Computed values

Calculations on a single Si atom on a freestanding h-BN monolayer with one B vacancy with r2SCAN+rVV10 (remark: only between two bound sites, not for getting free; leaving the opening costs more) yield a zero-point energy correction to the permeation barrier from the adsorption site of -0.01 eV.
Calculations on one F atom on free-standing graphene with a divacancy rebuilt as three pentagons and three heptagons with r2SCAN+rVV10 (remark: bonds of the sheet break open; the atom probably desorbs more easily than it passes) yield a zero-point energy correction to the permeation barrier from the adsorption site of 0.02 eV.